Simulation summary

DFT-PBE run on LaMnCuGe2 [I-4m2] finished: DOS within ~0.2 eV of E_F = 0.518 states/eV per atom, spin polarization ratio near the Fermi energy = -30.50 %, largest on-site spin moment = 3.328 Bohr magnetons
DFT-PBE run on Pt2Al3 [P-3m1], at 5 GPa finished: DOS within ~0.2 eV of E_F = 0.170 states/eV per atom
DFT (r2SCAN) run on Hf3InN4 [Pm-3m] finished: DOS within ~0.2 eV of E_F = 0.256 states/eV per atom
DFT-PBEsol run on CdSnP2 [R3m] finished: DOS within ~0.2 eV of E_F = 0.139 states/eV per atom
DFT-PBEsol run on TiRuPb [P-62m], at 2 GPa finished: DOS within ~0.2 eV of E_F = 0.650 states/eV per atom
DFT-PBEsol run on ZrNi4Zn [F-43m], uniaxial strain ε = +0.8% along [001] finished: DOS within ~0.2 eV of E_F = 0.619 states/eV per atom, ΔE vs. the undeformed cell = 0.348 meV atom⁻¹, axial stress under uniaxial loading (tensile positive) = 1.373 GPa
DFT-PBE run on WMo2 [C2/m], +2% biaxial strain in the (001) plane finished: DOS within ~0.2 eV of E_F = 0.558 states/eV per atom
DFT (LDA) run on NiAs-type NiBi [P63/mmc], +1.6% biaxial strain in the (11-20) plane finished: DOS within ~0.2 eV of E_F = 0.658 states/eV per atom
WC run on ordered Hf0.5Zr0.5Se2 [Cmmm], at the lattice parameters of HfTiSe4 finished: DOS within ~0.2 eV of E_F = 0.106 states/eV per atom
SCAN run on NiSbTe4 [P2/m], ε_biax = -1.6% in the (010) plane finished: DOS within ~0.2 eV of E_F = 0.573 states/eV per atom
DFT-PBE run on NiSi2 [Fm-3m], uniaxial strain ε = -2.25% along [110] finished: DOS within ~0.2 eV of E_F = 0.303 states/eV per atom, mean magnitude of the group velocity on the Fermi surface = 6.653 10⁵ m/s, ΔE vs. the undeformed cell = 2.730 meV atom⁻¹, axial stress under uniaxial loading (tensile positive) = -3.082 GPa
DFT (LDA) run on TiN, uniaxial strain ε = +1.5% along [111] finished: DOS within ~0.2 eV of E_F = 0.427 states/eV per atom, mean magnitude of the group velocity on the Fermi surface = 6.961 10⁵ m/s
DFT (r2SCAN) run on HfZrSiGe [Pm], ε_biax = +1% in the (001) plane finished: DOS within ~0.2 eV of E_F = 0.290 states/eV per atom, ΔE vs. the undeformed cell = 2.634 meV atom⁻¹, average in-plane stress (σ_xx + σ_yy)/2 (tensile > 0) = 2.448 GPa
DFT-PBEsol run on MnFe [Pm-3m], uniaxial strain ε = +3% along [111] finished: DOS within ~0.2 eV of E_F = 1.158 states/eV per atom, mean magnitude of the group velocity on the Fermi surface = 3.056 10⁵ m/s, spin polarization ratio near the Fermi energy = 49.58 %, largest on-site spin moment = 1.655 Bohr magnetons, ΔE vs. the undeformed cell = 11.26 meV atom⁻¹, axial stress under uniaxial loading (tensile positive) = 11.13 GPa
DFT-PBE run on HfWN2 [P-6m2] finished: DOS within ~0.2 eV of E_F = 0.249 states/eV per atom, mean magnitude of the group velocity on the Fermi surface = 2.829 10⁵ m/s
DFT-PBE run on HgPbO3 [R32], ε_biax = +1% in the (0001) plane (remark: doubtful) finished: DOS within ~0.2 eV of E_F = 0.143 states/eV per atom
DFT-PBEsol run on IrCuAl6 [P-6m2], at 7.5 GPa finished: DOS within ~0.2 eV of E_F = 0.316 states/eV per atom
DFT-PBEsol run on A15 Ta3Au [Pm-3n], ε_biax = +0.75% in the (001) plane finished: DOS within ~0.2 eV of E_F = 1.403 states/eV per atom, ΔE vs. the undeformed cell = 2.816 meV atom⁻¹, average in-plane stress (σ_xx + σ_yy)/2 (tensile > 0) = 3.465 GPa
LAK run on PdTe2 [P-3m1] finished: DOS within ~0.2 eV of E_F = 0.450 states/eV per atom, mean magnitude of the group velocity on the Fermi surface = 5.677 10⁵ m/s
LAK run on GeNbO3 [Amm2] finished: DOS within ~0.2 eV of E_F = 0.371 states/eV per atom
DFT-PBEsol run on ZnWF6 [R-3] finished: DOS within ~0.2 eV of E_F = 1.601 states/eV per atom
DFT-PBEsol run on Ti2PdPtSi4 [Pm], at the lattice parameters of Ti2PdNiSi4 (remark: doubtful) finished: DOS within ~0.2 eV of E_F = 0.248 states/eV per atom
PW91 run on ZrHfGeN [R3m] finished: DOS within ~0.2 eV of E_F = 0.418 states/eV per atom, mean magnitude of the group velocity on the Fermi surface = 5.977 10⁵ m/s
TPSS run on MgSn3S4 [R-3m] finished: DOS within ~0.2 eV of E_F = 0.025 states/eV per atom